We ran HISS on an N dangling-bond site backed by two Si with H added, close to the Si₃N₄/polar-GaN interfaces (5.4 Å into amorphous Si₃N₄ from interface 1 (Ga face, (0001), of GaN)) (remark: one site in one model; a lower structure may be missing; not checked against measurements) and found that its passivation energy referenced to molecular H₂ (negative = exothermic, E_F at mid-gap of GaN) is -2.64 eV.